DFT results

a-In–Ga–Zn–O with cation ratio In:Ga:Zn = 1:2:1, Ga atom (bonded to 5 O at 1.85 to 2.30 Å), defect-free, quenched sample 8 by HSE06 on r2SCAN geometries (remark: such values missed their lab check; a learned potential made the glass) → nuclear quadrupole coupling constant C_Q of ⁷¹Ga 22.1 MHz
amorphous indium-gallium oxide (1:2 In:Ga), Ga atom (bonded to 4 O; 2.69 Å from the defect) at interstitial H (charge -1; as H on metal; nearest metals Ga at 1.6 Å, In at 2.5 Å, Ga at 2.7 Å, Ga at 2.8 Å and In at 3.5 Å) by HSE06 on r2SCAN geometries (remark: such values missed their lab check; a learned potential made the glass; usually not the lowest form at this charge; includes a lasting rearrangement of the glass) → nuclear quadrupole coupling constant C_Q of ⁷¹Ga 28.5 MHz
amorphous gallium-zinc oxide (5:1 Ga:Zn), Ga atom (bonded to 4 O; to 5 O without the defect; 2.86 Å from the defect) at interstitial H (charge +1; as a hydroxyl; nearest metals Ga at 2.4 Å, Ga at 2.4 Å, Ga at 2.4 Å, Ga at 2.5 Å and Ga at 2.9 Å) by LAK on r2SCAN geometries (remark: such values missed their lab check; a learned potential made the glass) → nuclear quadrupole coupling constant C_Q of ⁷¹Ga -7.1 MHz
a-In–Ga–Zn–O with cation ratio In:Ga:Zn = 2:1:3, Ga atom (bonded to 5 O at 1.88 to 2.11 Å), defect-free, quenched sample 3 by r²SCAN (remark: such values missed their lab check; a learned potential made the glass) → nuclear quadrupole coupling constant C_Q of ⁷¹Ga -5.7 MHz, asymmetry parameter of the nuclear quadrupole interaction 0.89
amorphous gallium-zinc oxide (1:1 Ga:Zn), Ga atom (bonded to 4 O; 3.25 Å from the defect) at an O vacancy (charge 0; the missing O was bonded to 1 Ga and 3 Zn; nearest metals Zn at 1.6 Å, Ga at 1.6 Å, Zn at 1.8 Å, Ga at 3.0 Å and Zn at 3.0 Å) by LAK on r2SCAN geometries (remark: such values missed their lab check; a learned potential made the glass) → nuclear quadrupole coupling constant C_Q of ⁷¹Ga 11.1 MHz
amorphous indium-gallium oxide (1:1 In:Ga), Ga atom (bonded to 4 O; 2.49 Å from the defect) at interstitial H (charge +1; as a hydroxyl; nearest metals Ga at 2.4 Å, Ga at 2.5 Å, Ga at 2.5 Å, Ga at 2.6 Å and In at 3.2 Å) by r²SCAN (remark: such values missed their lab check; a learned potential made the glass) → nuclear quadrupole coupling constant C_Q of ⁷¹Ga 16.6 MHz, asymmetry parameter of the nuclear quadrupole interaction 0.73
amorphous Ga2O3 (a-Ga2O3), Ga atom (bonded to 4 O; 3.90 Å from the defect) at an O vacancy with one H 2.6 Å away (charge -1; as H on metal; the missing O was bonded to 4 Ga; the metals nearest to the vacant site are Ga at 1.5 Å, Ga at 1.8 Å, Ga at 2.3 Å, Ga at 2.3 Å and Ga at 3.3 Å) by r²SCAN (remark: such values missed their lab check; a learned potential made the glass; metals trap two of the electrons) → nuclear quadrupole coupling constant C_Q of ⁷¹Ga -20.2 MHz, asymmetry parameter of the nuclear quadrupole interaction 0.11
a-In–Ga–Zn–O with cation ratio In:Ga:Zn = 1:4:1, Ga atom (with a share of the trapped electrons; neighbours O at 1.79, 1.99 and 2.15 Å; nearest metal In at 2.63 Å; 1.9 Å from the defect) at an O vacancy holding one H (charge -1; as H on metal; the missing O was bonded to 1 In and 2 Ga; nearest metals In at 1.7 Å, Ga at 1.9 Å, Ga at 1.9 Å, Ga at 3.2 Å and Ga at 3.6 Å) by HSE06 on r2SCAN geometries (remark: such values missed their lab check; a learned potential made the glass; metals trap two of the electrons, and in HSE06 such forms are almost never as stable as charge +1) → nuclear quadrupole coupling constant C_Q of ⁷¹Ga -46.2 MHz, asymmetry parameter of the nuclear quadrupole interaction 0.42
a-In–Ga–Zn–O with cation ratio In:Ga:Zn = 2:1:1, Ga atom (with a share of the trapped electrons; neighbours O at 1.88, 2.01, 2.02 and 2.04 Å; nearest metal Ga at 2.64 Å; 1.94 Å from the defect) at an O vacancy with one H 2.1 Å away (charge -1; as H on metal; the missing O was bonded to 2 Ga and 1 Zn; the metals nearest to the vacant site are Ga at 1.6 Å, Zn at 1.9 Å, Ga at 1.9 Å, Ga at 2.7 Å and Zn at 3.4 Å) by r²SCAN (remark: such values missed their lab check; a learned potential made the glass; it may ionize in a larger cell; metals trap two of the electrons, and in HSE06 such forms are almost never as stable as charge +1) → nuclear quadrupole coupling constant C_Q of ⁷¹Ga 20.1 MHz, asymmetry parameter of the nuclear quadrupole interaction 0.80
amorphous indium-gallium oxide (2:1 In:Ga), Ga atom (bonded to 4 O at 1.82 to 1.94 Å) (the lower in coupling of 2 such), defect-free, quenched sample 5 by r²SCAN (remark: such values missed their lab check; a learned potential made the glass) → nuclear quadrupole coupling constant C_Q of ⁷¹Ga 14.0 MHz, asymmetry parameter of the nuclear quadrupole interaction 0.38
a-In–Ga–Zn–O with cation ratio In:Ga:Zn = 2:3:1, Ga atom (bonded to 5 O at 1.86 to 2.06 Å), defect-free, quenched sample 7 by r²SCAN (remark: such values missed their lab check; a learned potential made the glass) → nuclear quadrupole coupling constant C_Q of ⁷¹Ga -10.0 MHz, asymmetry parameter of the nuclear quadrupole interaction 0.13
amorphous InGaZnO4 (a-InGaZnO4), Ga atom (bonded to 4 O; 3.24 Å from the defect) at an O vacancy with one H 4.2 Å away (charge -1; as H on metal; the missing O was bonded to 2 In, 1 Ga and 1 Zn; the metals nearest to the vacant site are In at 1.6 Å, In at 2.0 Å, Zn at 2.2 Å, Ga at 3.3 Å and Ga at 3.4 Å) by r²SCAN (remark: such values missed their lab check; a learned potential made the glass; metals trap two of the electrons, and in HSE06 such forms are almost never as stable as charge +1) → nuclear quadrupole coupling constant C_Q of ⁷¹Ga 25.0 MHz, asymmetry parameter of the nuclear quadrupole interaction 0.28